First-principles data

| formula | system | method | remark | result |
|---|---|---|---|---|
| reaction Ru(acac)* + O* → Ru* + CH3C(O)2CHC(CH3)O* on Ru(0001) | acac: acetylacetonate | harmonic transition-state theory on r2SCAN+rVV10//rev-vdW-DF2 | the same calculation in rev-vdW-DF2 missed its lab check on barriers; the saddle is only one stage's, and another may be higher; DFT didn't follow the whole path | log10 of the forward rate constant in site⁻¹ s⁻¹ at 200 °C and unit coverages -7.0; log10 of the forward rate constant in site⁻¹ s⁻¹ at 300 °C and unit coverages -3.8; log10 of the forward rate constant in site⁻¹ s⁻¹ at 400 °C and unit coverages -1.6; base-10 logarithm of the per-site reverse rate constant in s⁻¹ at 300 °C and unit coverages 6.2 |
| splitting of CCHC(O)CHCC* into co-products CCCHCO* and CHC* on the (110) face of molybdenum | - | harmonic transition-state theory on rev-vdW-DF2 | this method missed its lab check on barriers | log10(k_f/s⁻¹) at 200 °C 2.4; log10(k_f/s⁻¹) at 300 °C 4.4; log10(k_f/s⁻¹) at 400 °C 5.7; base-10 logarithm of the per-site reverse rate constant in s⁻¹ at 300 °C and unit coverages -0.4 |